Simulation summary

At the HSE06 level, a P(N) center (next to 2 Si) in ordered MgSn0.5Si0.5N2 (space group P222_1, no. 17) (doped with 12.5% phosphorus) shows a cell length a of 4.847 Å, a lattice parameter b of 9.026 Å, a c lattice constant of 4.872 Å, an average distance from the dopant site to its 2 nearest neighbors of 2.169 Å and a relative change in volume per atom of 9.782 %.
According to r²SCAN, Al substituting for Zn in Y6RhZn (space group C2/m) (1 in 4) has a cell length a of 6.969 Å, a lattice parameter b of 6.969 Å, a c lattice constant of 9.763 Å, an average distance from the dopant site to its 8 nearest neighbors of 3.039 Å and a relative change in volume per atom of 0.376 %.
At the r2SCAN+D3(BJ) level, N substituting for O (site 3 of 6) in CdSn3Zn2O6 (space group Pm) (1 in 12) (remark: doubtful: a label or description may not fit the structure that was computed) shows a cell length a of 6.375 Å, a lattice parameter b of 3.373 Å, a c lattice constant of 9.217 Å and an average distance from the dopant site to its 4 nearest neighbors of 1.984 Å.
At the r²SCAN level, LaRhGa (space group P4/nmm) shows a cell length a of 4.334 Å, a c lattice constant of 7.187 Å, a crystal density of 7.663 g/cm^3, a nearest-neighbor distance averaged over all atoms of 2.728 Å and a separation of the closest pair of atoms of 2.544 Å.